According to r²SCAN, Cs2NaIrO6 (space group Fm-3m) has a formation enthalpy of -1.1 eV per atom. According to PET-OMat-S (machine-learned potential), Mg6Se4TeS (space group Cm) has a formation enthalpy of -1.2 eV per atom. At the HSE06 level, RbCd2BO3BrCl (space group R3) shows a lattice parameter a of 5.252 Å, a unit-cell parameter c of 30.23 Å, a mass per unit volume of 3.342 g/cm³ and an average nearest-neighbor distance of 2.027 Å. According to r²SCAN, GaSb3STe5 (space group R3m) (at 4 GPa) has a D(E) averaged from about 0.2 eV below to about 0.2 eV above EF of 0.134 states/eV per atom. At the HSE06 level, Pt2Ag3 (space group R-3m) shows a cell volume per atom of 16 Å³/atom. At the HSE06 level, Si2Ge3C (space group Imm2) shows a formation enthalpy of 0.3 eV per atom. According to r²SCAN, BaSeO3 (space group P21/m) (remark: without LO-TO splitting) has a highest phonon wavenumber at q = 0 (without LO–TO splitting) of 805 cm⁻¹. According to PBEsol, TiNi2As2 (space group P-3m1) has a K0 of 140 GPa. According to r2SCAN+D3(BJ), CSe (space group Pnma) (at 1 GPa) has a calculated band gap of 2.2 eV. At the GFN1-xTB (tight binding) level, Cu3AgCl4 (space group I-42m) (remark: without LO-TO splitting) shows a highest phonon wavenumber at q = 0 (without LO–TO splitting) of 251 cm⁻¹. According to HSE06, Ag3TaSe2Te2 (space group Cmm2) (remark: doubtful: it includes the strain energy of another functional's geometry) has a formation enthalpy of -0.5 eV per atom. According to r²SCAN, Ba2Ag6AlGa3 (space group P-6m2) has a cell volume per atom of 22 Å³/atom. At the r2SCAN+D4 level, MgCdSe2 (space group P-4m2) (+1.5% biaxial strain in the (100) plane, other dimensions held) shows a calculated minimum direct band gap of 1.799 eV. At the HSE06+D3(BJ) level, AlSiS (space group R-3m) (at 4 GPa) shows a calculated minimum direct band gap of 2.476 eV. According to r²SCAN, Cu5Ag (space group F-43m) has an electrical resistivity at 300 K of 6 uOhm cm. At the RPA@r2SCAN level, RbGeP (space group R3m) shows a formation enthalpy of -0.3 eV per atom. At the WC level, CaCu4In (space group F-43m) (+0.75% uniaxial strain along [001]) shows a D(E) averaged from about 0.2 eV below to about 0.2 eV above EF of 0.484 states/eV per atom. According to PET-MAD-S 1.6 (machine-learned potential), HfW2N2 (space group Immm) has a K0 of 296 GPa. At the PET-OMAD-S (machine-learned potential) level, CdAl4N4Te (space group R3m) shows a formation enthalpy of -1.0 eV per atom. According to PET-OMAD-S (machine-learned potential), HfN (space group P63/mmc) has a stiffness matrix element C44 of 139.2 GPa, a Voigt-Reuss-Hill Poisson ratio ν_VRH of 0.245, a longitudinal wave speed cL in a polycrystal of 5.663 km s⁻¹, an aggregate shear-wave velocity VS of 3.291 km s⁻¹ and an elastic Debye temperature θD of 483.9 K. Experimentally, HfN (Fm-3m) has a Debye temperature of 421 K (calorimetric). Experimentally, HfN (cubic, Fm-3m) has a Poisson's ratio of 0.25. At the OFR2 level, VRu3 (space group Pm-3m) shows a D(E) averaged from about 0.2 eV below to about 0.2 eV above EF of 1.158 states/eV per atom and an average Fermi velocity of 4.436 10⁵ m/s. At the PET-OMAD-S (machine-learned potential) level, ZrSiP2 (space group Pm) shows a cell volume per atom of 16 Å³/atom. According to vdW-DF-C09, AgH4MoNO4 (space group I-4) (remark: doubtful) has a reciprocal of the direction-averaged inverse hole effective mass of 5.296 mₑ. According to PBEsol, Al4NP2Sb (space group P3m1) (remark: without LO-TO splitting) has a highest phonon wavenumber at q = 0 (without LO–TO splitting) of 699 cm⁻¹. At the r²SCAN level, CrAl (space group Pm-3m) (remark: not the ground state) shows a total magnetic moment per atom of 1.4 μB/atom. According to vdW-DF3-opt1, BaSrMg4As4 (space group C2/m) (remark: doubtful: it includes the strain energy of another functional's geometry) has an E_mix (ref. BaMg2As2 and SrMg2As2, both P-3m1) of 5.879 meV/atom. According to HSE06, Ga3AlSbP3 (space group Pm) has a calculated band gap of 1.0 eV. According to HSE06, GaAlN2 (space group R-3m) (at 1.5 GPa) has a calculated minimum direct band gap of 4.340 eV. According to r²SCAN, TlGaAl3As5 (space group Imm2) has a CBM effective mass of 0.08 mₑ. According to PBEsol, Sr3MgAg2 (space group P4/mmm) has a stiffness matrix element C33 of 37.54 GPa, a stiffness matrix element C44 of 18.13 GPa, a polarization-averaged intraband plasma energy of 4.777 eV, a ħω_p,ab of 4.859 eV, an intraband plasma energy for polarisation parallel to the c axis of 4.607 eV and a direction-averaged ρλ of 12.93 10⁻¹⁶ Ω m². At the DD-r2SCANH level, vacancy-ordered double perovskite Cs2TiBr6 (on the lattice of Cs2ZrBr6) shows a calculated minimum direct band gap of 4.163 eV. According to r2SCAN+D3(BJ), AlInWO6 (space group P312) (+2% biaxial strain in the (10-10) plane, other dimensions held) has a one-third of the trace of the high-frequency dielectric tensor of 5.341 and a directionally averaged long-wavelength refractive index of 2.311.